First-principles data

| formula | case | theory | remark | result |
|---|---|---|---|---|
| the aqueous oxidation of the Si-Si bond of SiH(OH)-SiH2 in the ring SiH(OH)(SiH2)3 (a cluster model of amorphous silicon) by HO2⁻ | 3 further explicit waters, etchant at 1 mol/L, multistep oxidation | ωB97M-V/C-PCM//B3LYP-D4 | this method missed its lab check | largest free energy barrier at 25 °C measured from the reactants or any preceding minimum 23.6 kJ/mol; log10 of the pseudo-first-order Eyring rate constant per bond in s⁻¹ at 25 °C and 1 mol/L etchant 8.7 |
| oxidation of the Si-Si linkage in Si(SiH₃)₂(OH)-SiH₃ (a molecular model of silicon) in aqueous media with H₂O₂ as the oxidant | 6 further explicit waters, etchant at 1 mol/L, an alternative to the lowest path found, multistep oxidation | r2SCAN-D4/SMD//B3LYP-D4 | this method missed its lab check | largest free energy barrier at 25 °C measured from the reactants or any preceding minimum 70.0 kJ/mol |
| the aqueous cleavage of the Ge-S bond of Ge(OH)3-SGeH3 (a cluster model of sulfur-passivated germanium) by OH⁻ | 3 further explicit waters, etchant at 1 mol/L, associative path | PBE0-D3(BJ)/SMD//B3LYP-D4 | this method missed its lab check | largest free energy barrier at 25 °C measured from the reactants or any preceding minimum 48.8 kJ/mol; log10 of the pseudo-first-order Eyring rate constant per bond in s⁻¹ at 25 °C and 1 mol/L etchant 4.2 |
| scission of the Si-N bond of SiF₃-NH₂ (a Si3N4 model cluster) by HF₂⁻ in aqueous solution | 3 further explicit waters, etchant at 1 mol/L, a second alternative to the lowest path found, associative path | ωB97M-V/C-PCM//B3LYP-D4 | this method missed its lab check; rough, as a constrained structure stands in for a saddle; ωB97M-V's Si-N barriers are far below those from measured etch rates | largest free energy barrier at 25 °C measured from the reactants or any preceding minimum 56.5 kJ/mol |
| HF₂⁻ attack on a GeH₂(SiH₃)-OH cluster representing SiGe with Ge–O bond rupture in aqueous medium | 3 further explicit waters, etchant at 1 mol/L, an alternative to the lowest path found, associative path | ωB97M-V/SMD//B3LYP-D4 | this method missed its lab check; rough, as a constrained structure stands in for a saddle | largest free energy barrier at 25 °C measured from the reactants or any preceding minimum 55.5 kJ/mol |
| Si–Ge bond cleavage in SiHF₂-GeH₃ (a cluster model of SiGe) by F⁻ in aqueous solution | 3 further explicit waters, etchant at 1 mol/L, associative path | ωB97M-V/SMD//B3LYP-D4 | this method missed its lab check; ωB97M-V's barriers for Ge and SiGe are far above those from measured etch rates | largest free energy barrier at 25 °C measured from the reactants or any preceding minimum 43.3 kJ/mol; log10 of the pseudo-first-order Eyring rate constant per bond in s⁻¹ at 25 °C and 1 mol/L etchant 5.2 |
| aqueous cleavage of the Sn-O bond of Sn(OH)3-OGa(OH)2(H2O) (a cluster model of an oxide of In, Ga, Zn or Sn, such as IGZO or ITO) by HF2⁻ | 3 further explicit waters, etchant at 1 mol/L, a path on which the metal first binds the new group | LC-ωPBE-D3(BJ)/SMD//B3LYP-D4 | this method missed its lab check; the metal has fewer neighbors than in many solids, so may react far more easily than its film; the metal may hold too few waters; ωB97M-V's barriers on metals are below measured ones; forms with a further bridge, which can be much lower, were left out | largest free energy barrier at 25 °C measured from the reactants or any preceding minimum 46.2 kJ/mol; log10 of the pseudo-first-order Eyring rate constant per bond in s⁻¹ at 25 °C and 1 mol/L etchant 4.7 |
| wet-etch reaction in which HF in water breaks the Si-Si bond of silicon modeled as a Si(OH)₃-SiH₃ cluster | 3 further explicit waters, etchant at 1 mol/L, an alternative to the lowest path found, associative path | LC-ωPBE-D3(BJ)/SMD//B3LYP-D4 | this method missed its lab check | largest free energy barrier at 25 °C measured from the reactants or any preceding minimum 95.3 kJ/mol |